Computed values

| compound | space group | system | theory | remark | result |
|---|---|---|---|---|---|
| zinc-blende InP | F-43m | Ag on In's site, in its lowest form at each charge | DFT (r2SCAN) | - | lowest of the three principal elastic dipole components, charge -1, Fermi level pinned to the VBM (positive = lattice dilation) -5.4 eV; P2 (principal elastic dipole components ordered P1 ≤ P2 ≤ P3, positive = expansive), q = -1, EF = E_VBM -1.2 eV; largest principal value of the elastic dipole tensor in charge state -1 with the Fermi level at the VBM (positive for lattice expansion) -1.2 eV |
| SiH3 adsorbed on F-precovered (17.7 nm⁻²) Si-terminated Mo3Si(110) | - | supercell area of 1.35 nm² | RPBE//rev-vdW-DF2 | the same calculation in rev-vdW-DF2 missed its lab check on clean surfaces; the surface itself rearranges; the layer rearranges into a higher form than its reference, and a lower one may exist | E_form using SiH4 gas and H2 gas as references 2.03 eV; change in adsorption energy relative to the clean surface (positive = weaker binding) 2.71 eV |
| gaseous CrO | - | name: chromium monoxide | binary-encounter-Bethe (BEB) theory on G0W0 levels//ωB97X-D3(BJ) | not checked against measurements | total electron impact ionisation cross-section at 10 eV 0.272 Å²; total electron impact ionisation cross-section at 12 eV 0.694 Å²; total electron impact ionisation cross-section at 15 eV 1.63 Å²; total electron impact ionisation cross-section at 20 eV 2.90 Å²; total electron impact ionisation cross-section at 30 eV 4.44 Å²; total electron impact ionisation cross-section at 50 eV 5.73 Å² |
| beryllium and germanium co-doped AlN, rocksalt phase, at 16.7% and 16.7% of the cation sites, respectively | - | no applied stress, one SQS realization with cell contents Al32Be8Ge8N48 | r²SCAN+rVV10 | this method missed its lab check | relative energy with respect to the wurtzite phase 494.2 meV per formula unit |
| copper | Fm-3m | randomly distributed Br_Cu substitutional defects, 2.9 defects per 100 lattice sites | r²SCAN on PBEsol geometries | - | g(EF), electronic density of states per atom at the Fermi level 0.28 states/(eV atom) |
| MoOCl4(ads) → MoOCl3(ads) + Cl(ads) on Mo(321) at a CH3 precoverage of 7.2 nm⁻² | - | supercell area of 1.11 nm² | harmonic transition-state theory on RPBE//rev-vdW-DF2 | the layer rearranges into a higher form than its reference, and a lower one may exist; the saddle has no imaginary mode on a rigid slab; the search may have missed a lower arrangement of the layer; may be too fast, as any rise to the separated fragments isn't counted; the reactant is unbound in this method, so this means little | log10 of the forward rate constant in s⁻¹ at 200 °C 9.6; log10 of the forward rate constant in s⁻¹ at 300 °C 10.2; log10 of the forward rate constant in s⁻¹ at 400 °C 10.6 |
| amorphous multicomponent oxide with In, Ga and Zn cations in a mole ratio of 3:1:1 | - | O atom (neighbours In at 2.04 Å (which has 4 O), In at 2.12 Å (5 O), In at 2.15 Å (5 O); 2.58 Å from the defect) at an O vacancy (charge +2; the missing O was bonded to 3 In; nearest metals In at 2.4 Å, In at 2.5 Å, In at 3.0 Å, Zn at 3.1 Å and In at 3.2 Å) | DFT (r2SCAN) | such values missed their lab check; a learned potential made the glass | ¹⁷O quadrupolar coupling constant C_Q 5.48 MHz; EFG tensor asymmetry 0.13 |
| amorphous In-Zn oxide (In:Zn = 1:2) | - | O atom (bonded to 3 In and 1 Zn at 2.07 to 2.31 Å), defect-free, quenched sample 5 | r²SCAN with semicore states | such values missed their lab check; a learned potential made the glass | ¹⁷O quadrupolar coupling constant C_Q -2.45 MHz |
| a-In-Zn-O (cation ratio In:Zn = 1:5) | - | Zn atom (neighbours O at 1.91, 1.95, 1.98 and 2.02 Å; nearest metal Zn at 2.66 Å; 3.19 Å from the defect) at an O vacancy (charge +2; the missing O was bonded to 2 In and 2 Zn; nearest metals In at 2.2 Å, Zn at 2.2 Å, In at 2.4 Å, Zn at 2.5 Å and Zn at 3.2 Å) | LAK ΔSCF on r²SCAN geometries | not checked against measurements; a learned potential made the glass; the structure isn't a minimum in HSE06; without the cell's charged background, about 0.2 eV higher per unit of positive charge | Zn 2p BE shift vs. mean Zn BE of the defect-free film 0.09 eV |
| gaseous Zr(OtBu)3 | - | name: tris(tert-butoxo)zirconium | G0W0@ωB97X-D3(BJ)//ωB97X-D3(BJ) | not checked against measurements | electron binding energy of occupied level 7, numbered downward from the highest with degenerate levels taken together 13.9 eV; electron binding energy of occupied level 8, numbered downward from the highest with degenerate levels taken together 15.3 eV; electron binding energy of occupied level 9, numbered downward from the highest with degenerate levels taken together 15.7 eV; electron binding energy of occupied level 10, numbered downward from the highest with degenerate levels taken together 18.0 eV; electron binding energy of occupied level 11, numbered downward from the highest with degenerate levels taken together 18.3 eV; electron binding energy of occupied level 12, numbered downward from the highest with degenerate levels taken together 22.3 eV |
| Si | Fd-3m | cleavage through a sheet of P on Si sites in the (111) plane, 7.8 P per nm² or 1 per primitive cell of the plane, neutral cell, cut between atomic planes 2.36 Å apart, with P on the relaxed surface after cleaving | DFT (r2SCAN) | may be a surface state | ionization energy from the highest occupied level of the P-containing surface 5.49 eV |
| gallium(III) nitride | F-43m | stretched along [100], otherwise unconstrained | DFT (r2SCAN) | - | true tensile stress at 30% strain 66.8 GPa; true tensile stress at 32.5% strain 70.2 GPa |